DFT results

According to r2SCAN+rVV10, C14H12N4O4 [P-1] has an electron density of states mass of 3.9 m_e, an effective density of conduction states at 300 K of 1.9e+20 per cm³, a distance to the next conduction band of 0.33 eV, a hole mass of 9.4 m_e, a hole density of states mass of 6.6 m_e and an effective density of valence states at 300 K of 4.2e+20 per cm³.

At the r²SCAN level, SrPdCuZn [R3m] (remark: metallic, and in good metals electrons carry most of the heat) shows an electronic thermal conductivity by Wiedemann Franz at 300 K of 60 W/(m K), a bulk over shear modulus of 2.27, a longitudinal sound speed of 3.81 km/s, a transverse sound speed of 2.01 km/s, a mean sound speed of 2.24 km/s, a Debye temperature of 241 K and a minimum lattice thermal conductivity of 0.56 W/(m K).